DFT results

compound	space group	system	functional	remark	total magnetic moment per atom [μB per atom]
Co3FeY2	P63/mmc, #194	(10-10) slab, 13.2 Å thick	r²SCAN	-	1.0
Ag4CoSc5	P4/mmm, #123	(110) slab, 9.2 Å thick	r²SCAN	-	0.0
La2MgO6V	R-3, #148	(11-20) slab, 5.5 Å thick	HISS	-	0.1
H6LiMnTl2	P-3m1, #164	-	rev-vdW-DF2	-	0.2
CoF6MgSn	P312, #149	(11-20) slab, 5.3 Å thick	HSE06	-	0.3
Br6Cs2DyLi	P4/mmm, #123	-	HSE06	-	0.5
Al3PtTi2	P63/mmc, #194	-	revTPSS	-	0.2
FeGeMn	Pmmn, #59	-	PBEsol	-	1.6
Ag6Co2TiZr7	I4mm, #107	-	PBEsol	-	0.1
Fe3Ir	-	film, in (100) orientation,, ~8 Å thick ({0001} of the parent hexagonal lattice), outermost Fe replaced by Co	HISS	doubtful	2.2
Cs2I6U	P-3m1, #164	-	HISS	-	0.2
CoPt2	I4/mmm, #139	(110) slab, 7.6 Å thick	HSE03	-	1.0
AlCoIrPt	P4mm, #99	(110) slab, 7.8 Å thick	PBEsol	-	0.5
Cu2Ni4Pd	Cm, #8	-	BEEF-vdW	-	0.3
Fe2Pd3Pt3	Fmmm, #69	-	LDA	not the ground state	1.0
MnPt2Zr	-	film, in (100) orientation,, ≈8 Å thick, Mn → Co substitution at the outermost Mn sites	PBEsol	-	0.5
MgNi3	P63/mmc, #194	(0001) slab, 4.1 Å thick	r²SCAN	doubtful	0.4
MnN3SrZr	-	film, in (110) orientation,, ≈9-Å-thick layer with the outermost Sr substituted by Ca, indices in the ordered crystal's lattice basis	PBEsol	-	0.2
PbFCl-type ClGdO	-	(100) slab, 5.8 Å thick	HSE06	-	2.3
MnSe2O5	C2/c	(001) surface, 10.2 Å film	HISS	-	0.6
FeMnNi3Pt	P4mm, #99	(110) slab, 7.4 Å thick	PBEsol	-	1.5
Co2PdNi	P-6m2	(11-20) surface, 7.7 Å film	vdW-DF2	-	1.2
Mn6Fe6CoNi2	Cm	-	PBEsol	doubtful	0.1
NiO5Ti2	Cmcm, #63	(001) slab, 14.8 Å thick	HISS	-	0.2